Task: estimate the PBEsol with a finer k-mesh on r²SCAN+rVV10 geometries result for a short-circuited Al(111)/wurtzite Al$_{0.67}$Sc$_{0.33}$N(0001)/Al(111) capacitor (8 cation planes thick, ordered alloy with zigzag chains of the rarer cation, fcc Al strained to fit the film, abrupt single-domain model, with 1/3 N removed for each outermost cation at its top interface, polarized toward the top interface) (remark: not checked against measurements; an electrode reconstructed; an electrode reconstructed in the reference capacitor; includes any change in the interface's reconstruction).
Answer: energy change from the stoichiometric interface (relative to N2 at 0 K, uncorrected) 3.67 eV per N removed